Calculated properties

Compound, System, Theory, ΔE_mix vs. isostructural 2D BiIn2SbTe6 and 2D BiSc2SbTe6 [meV/atom]
Bi2Sc3InSb2Te12, sheet, PET-MAD-S 1.6 (machine-learned potential), 1.576